DFT results

* silicon vacancy near the interface of HfO2/SiO2 on the (001) surface of Si, SiO2/Si(001) interface 1 at the upper face of the Si, 4.4 Å deep in Si, site with Si coordination number 4: DFT-HSE06 (remark: one site in one model; a metastable level; the defect moves or rebonds away from this site; a nearby site is lower; a lower state of another sort isn't counted; not converged with the cell's size; this method missed its lab check) +2/+1 trap level above the silicon valence band edge 0.20 eV, energy from the +2/+1 defect level up to the conduction band minimum of silicon 0.92 eV, trap energy ET − EV for the +2/+1 transition, with respect to the a-SiO2 valence band 4.17 eV, separation between the amorphous SiO2 conduction-band edge and the +2/+1 trap level, EC − Et 3.30 eV, trap energy ET − EV for the +2/+1 transition, with respect to the a-HfO2 valence band 3.41 eV, separation between the amorphous HfO2 conduction-band edge and the +2/+1 trap level, EC − Et 2.14 eV
* O vacancy with extra N near the Si(001)/SiO2 interface, model 3, 5.6 Å deep in a-SiO2, measured from interface 1: DFT-HSE06 (remark: one site in one model; one charge is only metastable; this method missed its lab check) 0/-1 trap level above the silicon valence band edge -0.20 eV
* Sn on Si's site near the interface of Si4O5N2 on Si(001), 1.2 Å into the amorphous Si4O5N2 from interface 2, at a site bonded to 1 N + 3 O: DFT-HSE06 (remark: one site in one model; a metastable level; includes a wider rearrangement of the stack; this method missed its lab check) -1/-2 trap level above the silicon valence band edge 0.71 eV, energy from the -1/-2 defect level up to the conduction band minimum of silicon 0.42 eV, trap energy ET − EV for the -1/-2 transition, with respect to the a-Si4O5N2 valence band 2.96 eV, separation between the amorphous Si4O5N2 conduction-band edge and the -1/-2 trap level, EC − Et 3.04 eV
* near-interface Pt_Si in the Si3N4/Si(001) system, 3.9 Å from interface 1 on the Si side: TASK (remark: one site in one model) 0/-1 trap level above the silicon valence band edge 0.77 eV
* near-interface Si vacancy in HfO2/Si(001), 3.1 Å into the silicon from its upper (001) interface with HfO2 (interface 1): DFT-HSE06 (remark: one site in one model; includes a wider rearrangement of the stack; this method missed its lab check) 0/-2 trap level above the silicon valence band edge 1.08 eV
* H_i in the interfacial region of Si2N2O on Si(001), 0.8 Å from interface 1 in a-Si2N2O, bonded to 1 Si for q = +1 and to 1 Si for q = -1: DFT-HSE06 (remark: one site in one model; includes a wider rearrangement of the stack; this method missed its lab check) +1/0 trap level above the silicon valence band edge 0.65 eV, energy from the +1/0 defect level up to the conduction band minimum of silicon 0.47 eV, trap energy ET − EV for the +1/0 transition, with respect to the a-Si2N2O valence band 2.18 eV, separation between the amorphous Si2N2O conduction-band edge and the +1/0 trap level, EC − Et 2.83 eV, 0/-1 trap level above the silicon valence band edge 0.93 eV, energy from the 0/-1 defect level up to the conduction band minimum of silicon 0.20 eV
* O vacancy near the interface of Hf0.5Zr0.5O2/SiO2 on Si(001), interface 2: first SiO2/Hf0.5Zr0.5O2 interface, depth in amorphous Hf0.5Zr0.5O2: 1.7 Å, nearest neighbors of site: 3 Hf: DFT-HSE06 (remark: one site in one model; a metastable level; not converged with the cell's size; a lower structure may be missing; this method missed its lab check) +2/+1 trap level above the silicon valence band edge 0.72 eV, energy from the +2/+1 defect level up to the conduction band minimum of silicon 0.40 eV, trap energy ET − EV for the +2/+1 transition, with respect to the a-SiO2 valence band 4.20 eV, separation between the amorphous SiO2 conduction-band edge and the +2/+1 trap level, EC − Et 3.28 eV, trap energy ET − EV for the +2/+1 transition, with respect to the a-Hf0.5Zr0.5O2 valence band 3.85 eV, separation between the amorphous Hf0.5Zr0.5O2 conduction-band edge and the +2/+1 trap level, EC − Et 1.46 eV
* O vacancy near the interface of Al2O3/SiO2 on Si(001), lower Si(001) face, interface 4 with a-SiO2, site 1.4 Å into the SiO2, bonded to 2 Si: DFT-HSE06 (remark: one site in one model; a metastable level; includes a wider rearrangement of the stack; this method missed its lab check) +2/+1 trap level above the silicon valence band edge 0.24 eV, energy from the +2/+1 defect level up to the conduction band minimum of silicon 0.89 eV, trap energy ET − EV for the +2/+1 transition, with respect to the a-Al2O3 valence band 3.40 eV, separation between the amorphous Al2O3 conduction-band edge and the +2/+1 trap level, EC − Et 2.03 eV, trap energy ET − EV for the +2/+1 transition, with respect to the a-SiO2 valence band 3.89 eV, separation between the amorphous SiO2 conduction-band edge and the +2/+1 trap level, EC − Et 3.58 eV